First-principles data

We ran HSE06 on La3CuSnS7 in P63 and found that its calculated energy gap is 2.87 eV. When the Th(311) surface in No. 225 is calculated with r2SCAN, the specific surface energy is 1.29 J m⁻². We ran r2SCAN on MgNi3B2 in No. 180 and found that its average volume per atom is 9.8 Å3/atom. When the (112) surface of TiPt2Zn in I4/mmm is calculated with RPBE (remark: on (112), next to Pt and Ti), the E_ads(dissociated H2, adjacent fragments, RPBE) is -0.15 eV.